Simulation summary

rocksalt MgO with 1 Mg replaced by Be in a supercell of 16 formula units, (111) film clamped to the lattice of VN, space group Cm, pseudocubic axes a ≤ b ≤ c / PBEsol (remark: not checked against measurements; includes local shifts around the defects) / mean polar displacement of Mg along a 0.013 Å / mean polar displacement of Mg along b 0.013 Å / mean polar displacement of Mg along c 0.014 Å / ionic polarization from formal charges 9.6 μC/cm²
layered hexagonal (held flat) AlN with Sc on 25% of the cation sites, with the dopants filling adjacent basal planes in turn, stress-free, Al36Sc12N48 cell / PBEsol (remark: not checked against measurements) / energy relative to the wurtzite phase 92.8 meV per formula unit
CH₃CH₂I/Ir(111) adsorption system / detailed balance with unit sticking on r2SCAN+rVV10//rev-vdW-DF2 (remark: the same calculation in rev-vdW-DF2 missed its lab check on binding energies) / log10 of the desorption rate constant in s⁻¹ (200 °C) 1.7 / log10 of the desorption rate constant in s⁻¹ (300 °C) 4.2 / log10 of the desorption rate constant in s⁻¹ (400 °C) 5.9
complexation reaction [Ga(H₂O)₆]³⁺ + C₃H₂O₄²⁻ = [Ga(C₃H₂O₄)(H₂O)₄]⁺ + 2 H₂O in water, ligand, in any protonation state: malonate / ωB97M-V/SMD//B3LYP-D4 with 12 explicit outer waters plus a DLPNO-CCSD(T) correction found without them (remark: the same calculation in ωB97M-V/SMD missed its lab check; the method's mean absolute error on like measurements is 2.3 log units) / log10 of the binding constant at 25 °C 13.9
ordered Hf₀.₅Zr₀.₅O₂ (Pc), Ga replacing Hf, polar orthorhombic phase, Hf and Zr in alternate (001) planes, charge +1, spin 1, about C1 symmetry, nucleus: Zr with 7 O at 2.02 to 2.35 Å, 2.35 Å from the atom with the most spin / HSE06 (remark: a lower, rearranged state exists; the isotropic part is numerically unsure by about 3 MHz; the isotropic part lacks core polarization) / isotropic ⁹¹Zr hyperfine coupling a 4.67 MHz
gaseous Si(SH)4, name: tetrakis(sulfanyl)silane / ωB97M-V//ωB97X-D3(BJ) (remark: not checked against measurements) / vertical ionization energy 9.76 eV / adiabatic ionization energy 9.07 eV / adiabatic electron affinity 0.26 eV / anion vertical detachment energy 1.94 eV
zinc-blende InP, Li replacing In, net charge -2 per defect, number density 1 x 10^20/cm^3, scattering by free charge carriers excluded / r2SCAN + T-matrix and Boltzmann transport (remark: this method missed its lab check on dopants that give free carriers; the change in the bonds probably reaches beyond the atoms calculated) / lattice thermal conductivity at 300 K (with only the defect's mass change) 33.0 W/(m K)
Al(NH₂)⁺ + H + 2e⁻ channel in electron ionization of gaseous AlH(NH₂) / CCSD(T)//ωB97X-D3(BJ) (remark: not checked against measurements) / thermochemical threshold energy at 0 K 10.22 eV
Cl_O defect in amorphous InGaZnO₄, charge +1, as a chloride ion, with Cl bonded to Zn at 2.29 Å, In at 2.51 Å, In at 2.53 Å, In at 2.79 Å / r2SCAN (remark: a learned potential made the glass) / highest harmonic wavenumber of the defect's atoms, with the host held 324 cm-1 / Bader charge of that Cl -0.66 e
missing O atom near the interface of amorphous HfO₂ with amorphous InGa₃Zn₂O₈, 0.2 Å into the amorphous HfO2 from interface 1, total charge 0, reaction: the O vacancy + H2 → 2 H on its cations / r2SCAN (remark: one path at one site in one model; the products have a lower arrangement; not checked against measurements) / energy of the final state relative to the neutral site alone and H2 in the gas 0.39 eV
Si(111) covered by 1 ML H (one per top Si atom), etch step (*Si)SiF3 → *SiF + SiF2(g) (SiF2 leaving; once the site has reacted with 2 HF), 1.15 nm² surface cell / r2SCAN+rVV10 (remark: this method missed its lab check on desorption) / reaction energy (to the separated products) 2.18 eV / desorption energy of the gaseous product 0.40 eV
H2S adsorbed on GaN(10-10), with one OH on each top Ga and one H on each top N, coverage 1.01 per nm², intact / rev-vdW-DF2//r2SCAN+rVV10 (remark: not checked against measurements) / adsorption energy (negative if bound) -0.37 eV
GaN:Si (P6_3mc, N_Si = 6.1×10²⁰ cm⁻³, substitutional on 1.39% of the Ga sublattice), without spin-orbit coupling, periodic arrangement of neutral dopant atoms, undoped bulk r2SCAN cell dimensions / LAK on r2SCAN geometries (remark: the same calculation in HSE06 missed its lab check) / rise of the absorption edge (undoped host with as many electrons in rigid bands) 1.049 eV / optical effective mass (undoped host with as many electrons in rigid bands) 0.373 m_e / unscreened plasma energy (undoped host with as many electrons in rigid bands) 1.50 eV
amorphous InGaZnO_x (In/Ga/Zn molar ratio 3/1/2), In atom (neighbours O at 2.04, 2.07, 2.07, 2.19 and 2.39 Å; nearest metal Ga at 2.89 Å; 4.41 Å from the defect) at an O vacancy holding two H (charge +1; as two H on metals; the missing O was bonded to 2 In, 1 Ga and 1 Zn; nearest metals In at 2.1 Å, In at 2.1 Å, Ga at 2.3 Å, Zn at 2.8 Å and Ga at 3.3 Å) / LAK on r2SCAN geometries (remark: a learned potential made the glass; this form is never the stable one in HSE06) / net s spin on the atom (in its PAW sphere) 0.002 electrons / net p spin on the atom (in its PAW sphere) 0.004 electrons / net d spin on the atom (in its PAW sphere) 0.001 electrons
the aqueous cleavage of the B-O bond of B(OH)2-OPO(OH)2 (a cluster model of borophosphosilicate glass) by F⁻, 3 further explicit waters, etchant at 1 mol/L, associative path / r2SCAN-D4/SMD//B3LYP-D4 (remark: this method missed its lab check; the change with temperature is unreliable) / log10 of the Eyring rate per bond in s⁻¹ (80 °C, 1 mol/L of etchant) 7.9
Si-H oxidation step for SiGe in aqueous PAA (peracetic acid) modeled with the Si(GeH₃)₃-H cluster, one-step oxidation, [etchant] = 1 M, 3 extra explicit H2O / LC-ωPBE-D3(BJ)/SMD//B3LYP-D4 (remark: this method missed its lab check; the change with temperature is unreliable; B3LYP-D4 and ωB97M-V disagree, so the saddle may be misplaced) / log10 of the Eyring rate per bond in s⁻¹ (80 °C, 1 mol/L of etchant) -12.3